Simulation summary

MgCdTi₂O₆ (space group R3), Ta replacing Ti (site 1 of 2), 1/8 substitution
functional: GGA-PBE
M_tot per cell: 1 μ_B
maximum atom-resolved spin moment: 0.134 μ_B

ordered Sn₁.₅Si₁.₅N₄ (space group Pm), Bi replacing Si (site 2 of 3), 1/6 substitution
functional: r²SCAN
remark: doubtful
M_tot per cell: 0.499 μ_B
maximum atom-resolved spin moment: 0.098 μ_B

Li2ZnCl4 (space group I41/amd), Te substituting for Cl, 1 in 16
functional: GGA-PBE
remark: doubtful
M_tot per cell: 0.357 μ_B
maximum atom-resolved spin moment: 0.086 μ_B

R-niobium pentoxide (space group C2/m), Ru replacing Nb, Ru doping level: 12.5%
functional: vdW-DF-cx
M_tot per cell: 2.999 μ_B
maximum atom-resolved spin moment: 1.633 μ_B

In₄Te₂SeS (space group P3m1), Sb replacing Se, 1/4 substitution
functional: HSE06
remark: doubtful
M_tot per cell: 0.500 μ_B
maximum atom-resolved spin moment: 0.105 μ_B

Sc₂GaAlO₆ (space group R3), Zn replacing Ga, 1/4 substitution
functional: GGA-PBEsol
M_tot per cell: 1 μ_B
maximum atom-resolved spin moment: 0.112 μ_B

TiO2 (space group Fd-3m), Ga substituting for Ti, 1 in 8
functional: GGA-PBE
M_tot per cell: 1 μ_B
maximum atom-resolved spin moment: 0.090 μ_B

MoWO6 (space group P4mm), V substituting for Mo, 1 in 4
functional: GGA-PBE
remark: doubtful
M_tot per cell: 0.108 μ_B
maximum atom-resolved spin moment: 0.007 μ_B

MnPS₃ (manganese phosphorus trisulfide), neutral vacancy on the P sublattice in a sheet, 30 atoms/cell
functional: GGA-PBEsol
remark: not the ground state; doubtful: the moment doesn't fit the electron count, so bands are partly filled on this k-mesh
M_tot per cell: 24.5 μ_B
maximum atom-resolved spin moment: 3.738 μ_B

Ba₂Zr₆BCl₁₇ (space group I4/m), Se replacing Cl (site 4 of 4), 1/17 substitution
functional: GGA-PBE
remark: doubtful
M_tot per cell: 1 μ_B
maximum atom-resolved spin moment: 0.199 μ_B

HfSiO4 (space group I41/amd), neutral Si vacancy, 36-atom cell
functional: LDA
M_tot per cell: 4 μ_B
maximum atom-resolved spin moment: 0.830 μ_B

Sc5InN6 (space group P-3m1), neutral Sc vacancy (site 3 of 3), 48-atom cell
functional: GGA-PBEsol
remark: doubtful: the moment doesn't fit the electron count, so bands are partly filled on this k-mesh
M_tot per cell: 0.876 μ_B
maximum atom-resolved spin moment: 0.082 μ_B

černýite (copper cadmium tin sulfide), neutral vacancy on the Cd sublattice, 32 atoms/cell
functional: r²SCAN+rVV10
remark: doubtful: the moment doesn't fit the electron count, so bands are partly filled on this k-mesh
M_tot per cell: 0.779 μ_B
maximum atom-resolved spin moment: 0.050 μ_B

ordered Ge₀.₈₇₅Si₀.₁₂₅ (space group P3m1), neutral vacancy on the Ge sublattice (site 2 of 7), 32 atoms/cell
functional: LDA
remark: doubtful
M_tot per cell: 0.000 μ_B

Si₂GeN₄ (space group P2₁/m), O replacing N (site 4 of 4), 1/16 substitution
functional: LDA
M_tot per cell: 0.999 μ_B
maximum atom-resolved spin moment: 0.322 μ_B

ordered Ge₁.₅Sn₁.₅N₄ (space group R3̄m), Al replacing Sn, 1/6 substitution
functional: LDA
remark: doubtful: the moment doesn't fit the electron count, so bands are partly filled on this k-mesh
M_tot per cell: 0.738 μ_B
maximum atom-resolved spin moment: 0.088 μ_B

VFeN₂ (space group P4̄m2), Mn replacing vanadium, 1/8 substitution
functional: GGA-PBEsol
remark: doubtful
M_tot per cell: 0.856 μ_B

buetschliite (K₂CaC₂O₆), Al replacing C, Al doping level: 12.5%
functional: GGA-PBEsol
remark: doubtful: the moment doesn't fit the electron count, so bands are partly filled on this k-mesh
M_tot per cell: 0.713 μ_B
maximum atom-resolved spin moment: 0.080 μ_B

tetragonal lead titanate (space group P4mm), H replacing O (next to 1 Ti), H doping level: 5.56%
functional: GGA-PBEsol
remark: doubtful: the moment doesn't fit the electron count, so bands are partly filled on this k-mesh
M_tot per cell: 0.645 μ_B
maximum atom-resolved spin moment: 0.155 μ_B

Ge3Si3N8 (space group C2), Nb substituting for Ge (site 1 of 2), 1 in 6
functional: r²SCAN
M_tot per cell: 0.999 μ_B
maximum atom-resolved spin moment: 0.703 μ_B

Rb2Ca2AsSb (space group P4mm), neutral Ca vacancy, under +1.5% of biaxial strain in the (001) plane, 24-atom cell
functional: PBE+D3
M_tot per cell: 2 μ_B
maximum atom-resolved spin moment: 0.435 μ_B

GaAlP2 (space group R3m), neutral Al-on-P antisite (next to 1 Al and 3 Ga), 28-atom cell
functional: r²SCAN
M_tot per cell: 1.999 μ_B
maximum atom-resolved spin moment: 0.185 μ_B

ordered Mg₀.₅Zn₀.₅O (space group R3̄m), neutral vacancy on the Zn sublattice, 32 atoms/cell
functional: r²SCAN
M_tot per cell: 2 μ_B
maximum atom-resolved spin moment: 0.291 μ_B

SiGe₂N₄ (space group P2₁/m), Sb replacing Si, 1/4 substitution
functional: r²SCAN
remark: doubtful
M_tot per cell: 0.500 μ_B
maximum atom-resolved spin moment: 0.107 μ_B